First-principles data

Q: What does DFT (PBEsol) give for O-site N in NbOCl3 (space group P-421m) (25% N substitution) (remark: doubtful)?
A: The theoretical largest eigenvalue gap in the neighborhood of the Fermi level is 1.404 eV.

Task: estimate the BLYP+D3 result for a sheet of Zn2PBr (space group R3m) (2 layers).
Answer: theoretical VBM–CBM gap 0.00 eV

Q: What does PBEsol+D3(BJ) give for a two-dimensional crystal of Sb2Te3 (space group Pnma) (1 monolayer)?
A: The VBM depth below vacuum is 4.83 eV.

Q: What does DFT (PBEsol) give for Al10InGaN12 (space group C2/m)?
A: The mean bond length at the In site for 6-fold coordination is 2.174 Å and the mean bond length at the Ga site for 6-fold coordination is 2.091 Å.

Q: What does DFT-LDA give for SrCuOS (space group Pm)?
A: The DOS within ~0.4 eV of E_F is 0.327 states/eV per atom.

Task: estimate the DFT (PBE) result for a sheet of W2Mo2Se6TeS (remark: doubtful).
Answer: electron affinity χ 3.74 eV

Measurements on AlAs (F-43m) find an ionisation energy of 6 eV.
Task: estimate the DFT (PBE) result for the (110) surface plane of AlAs (6.1 Å slab).
Answer: VBM depth below vacuum 5.36 eV

Task: estimate the DFT-LDA result for a neutral Bi-on-V antisite in tetragonal scheelite BiVO4 (space group I41/a) (24-atom cell, from the pure elements) (remark: doubtful: it includes the strain energy of another functional's geometry).
Answer: formation enthalpy 7.32 eV